Simulation summary

compound, system, method, remark, adsorption energy of the unreacted molecule (negative = exothermic) [eV], ΔE_rxn (separated reactants → product) [eV]
α-cristobalite SiO₂(101) with 4.9 single Si-OH groups per nm², "etch step (*NH)3SiF + H(g) → (*NH)2SiF• + *NH2 (H• breaking the Si-N back bond, from the N side; NH in place of three of the site's O neighbours), 1.63 nm² supercell", HSE06-D3(BJ)//r²SCAN+rVV10 with a CCSD(T) cluster correction, not checked against measurements, 0.04, 0.50